{"compound": "pseudomorphic Pd on bare cubic TaN(100)", "method": "DFT (PBEsol)", "remark": "the same calculation in r2SCAN+rVV10 missed its lab check on wetting; a layer relaxed to another structure in this method; includes a change of the substrate itself; a form with a torn or sheared substrate is lower; a soft, vacancy-free slab, unlike the real crystal; the slab's layers can slide, which moves energies by 0.2 eV", "film growth energy per atom for monolayer 3, referenced to the relaxed bulk metal [eV]": 0.14}